{"formula": "trigonal CaAg2S2", "sg": "P-3m1, #164", "xc": "PBEsol", "average volume per atom [A^3/atom]": 19.8}
{"formula": "orthorhombic RuCo5", "sg": "Cmmm, #65", "xc": "r²SCAN", "min. optical phonon freq. at Γ (imag. as negative) [1/cm]": 153.1}
{"formula": "SrZnC2O6", "sg": "R-3", "case": "+1.5% biaxial strain in the (10-10) plane", "xc": "PBEsol", "average volume per atom [A^3/atom]": 11.7}
{"formula": "monoclinic Ba3Pd3Zn3GaSi2", "sg": "Cm, #8", "xc": "r²SCAN", "density of states N(E) averaged over approximately EF ± 0.4 eV [states/eV per atom]": 0.535, "highest Gamma-point phonon wavenumber of the calculated cell [1/cm]": 308.0}
{"formula": "orthorhombic NbMoB2", "sg": "Amm2, #38", "xc": "HSE06", "density of states N(E) averaged over approximately EF ± 0.2 eV [states/eV per atom]": 0.322, "average Fermi velocity [10⁵ m/s]": 6.686}
{"formula": "monoclinic Y4VP2Se", "sg": "P2/m, #10", "xc": "MACE-MPA-0 (machine-learned potential)", "VRH shear modulus G [GPa]": 32.96, "Hill-averaged Young's modulus [GPa]": 85.56, "Poisson's ratio (Hill)": 0.298, "speed of sound (longitudinal, polycrystalline) [km s⁻¹]": 4.937, "polycrystalline transverse sound velocity [km s⁻¹]": 2.648, "θD from elastic constants [K]": 304.5}
{"formula": "monoclinic ZnCdAs2O7", "sg": "Cc, #9", "xc": "MACE-MPA-0 (machine-learned potential)", "remark": "doubtful: the cell and its end members may not have kept one structure", "enthalpy of mixing ΔH_mix from the C2/c end members Zn2As2O7 and Cd2As2O7 [meV per atom]": 11.31}
{"formula": "BaLaGa4", "sg": "P6/mmm", "xc": "rev-vdW-DF2", "calculated energy gap [eV]": 0.00}
{"formula": "tetragonal MgSr2Al7", "sg": "P-4m2, #115", "xc": "r²SCAN", "electrical resistivity at 300 K [μΩ cm]": 16.9}
{"formula": "trigonal MgHg2STe2", "sg": "P3m1, #156", "xc": "PBEsol", "VRH shear modulus G [GPa]": 13.92, "Hill-averaged Young's modulus [GPa]": 37.71, "c11 [GPa]": 67.66, "c12 [GPa]": 34.68, "c13 [GPa]": 28.51, "c33 [GPa]": 68.81}
{"formula": "trigonal Sr2SnSe3", "sg": "P-3m1, #164", "xc": "PBEsol on HSE06 bands + SOC", "directionally averaged electron mobility at 300 K [cm²/(V s)]": 67.33, "300 K electron mobility parallel to the basal plane [cm²/(V s)]": 81.38, "c-axis electron mobility μn (300 K) [cm²/(V s)]": 39.21}
{"formula": "WInO4", "sg": "Cmmm", "xc": "vdW-DF-cx", "remark": "without LO-TO splitting", "highest optical phonon frequency at Γ [1/cm]": 782}